clean ruthenium (0001) surface, reaction Hf(NMe2)4 → C8H23HfN4* + H* (by C-H scission; Hf(NMe2)4 = tetrakis(dimethylamido)hafnium) at a full inhibitor layer of acetylacetone (enol) (bound by Hacac → C5H7O2* + ½ H2; 2.5 per nm²), less one molecule per cell,, 1.57 nm² cell, gas at 10 Pa
functional: transition-state theory on rev-vdW-DF2//r2SCAN+rVV10
remark: not checked against measurements; assumes that the H is carried off; with estimated vibrations
lg(r_net / s⁻¹) per site, competing pathways excluded, T = 150 °C: -2.6
lg(r_net / s⁻¹) per site, competing pathways excluded, T = 250 °C: -3.4
lg(r_net / s⁻¹) per site, competing pathways excluded, T = 350 °C: -3.9

Si (Fd-3m), interstitial B at the Frank partial of interstitial type, Burgers vector 1/3⟨111⟩, line along ⟨110⟩, fault plane (111), core structure: 5/7 ring, with every atom fourfold, one defect per 15.4 Å of line
functional: DFT-r2SCAN
remark: not checked against measurements
Fermi level above the bulk VBM at which the defect at the core changes between charge states 0 and -1: 0.26 eV
Fermi level above the bulk VBM at which the defect in the bulk changes between charge states +1 and -1: 0.64 eV

amorphous InGaZnO4 of low density (4.75 g/cm³), O atom (bonded to 2 In, 1 Ga and 1 Zn; 3.92 Å from the defect) at interstitial H (charge -1; as a hydroxyl; nearest metals In at 2.5 Å, Zn at 2.6 Å, In at 2.8 Å, Zn at 2.8 Å and Zn at 2.8 Å)
functional: LAK on r2SCAN geometries
remark: such values missed their lab check; a learned potential made the glass; metals trap two of the electrons, and in HSE06 such forms are almost never as stable as charge +1; includes a lasting rearrangement of the glass
NQCC C_Q for ¹⁷O: 2.36 MHz

excess In atom in non-crystalline Al2O3, charge +2, Fermi level at mid-gap, mean over cells' lowest sites
functional: DD-PBE0 on r2SCAN geometries
remark: not checked against measurements; a learned potential made the glass
solution energy relative to a free In atom: -0.69 eV

adsorbed Mo(CH3NCH2) on Mo(110)
functional: rev-vdW-DF2
net Bader charge of the adsorbate: -0.60 e
adsorption-induced work function change at a coverage of one adsorbate per 1.12 nm²: -0.76 eV
harmonic ν_max of the adsorbate: 3011 1/cm

fluorinated wurtzite ZnO(10-10), with 11.9 F per nm², band of the Zn-F stretch of F bonded to two Zn (mixed with the antisymmetric Zn-F stretch of F bonded to two Zn; antisymmetric Zn-F stretch of F bonded to three Zn; one mode per cell), 1.3 nm² cell
functional: rev-vdW-DF2
mean bond length ⟨r⟩ of the stretching bonds: 1.958 angstrom

a-SiO2 slab with 4.1 surface OH per nm², MoO2Cl2 adsorbed on a full inhibitor layer of 1,2,4-triazole (bound by triazole + OH* → C2H2N3* + H2O; 3.4 per nm²), 1.45 nm² cell
functional: ωB97M-V//r2SCAN+rVV10
remark: not checked against measurements; one patch of a glass that a learned potential made; the slab has a lower form
adsorption energy for molecular (undissociated) adsorption, negative if favorable: -1.06 eV

clean tungsten (110) surface, tetrakis(dimethylamido)hafnium adsorbed on a full inhibitor layer of 1,2,4-triazole (bound by triazole → C2H3N3*; 2.7 per nm²), less one molecule per cell,, 1.48 nm² cell, gas at 10 Pa
functional: transition-state theory on rev-vdW-DF2//r2SCAN+rVV10
remark: not checked against measurements; with estimated vibrations
lg θeq for molecular adsorption at 250 °C, with no reactions considered: -3.0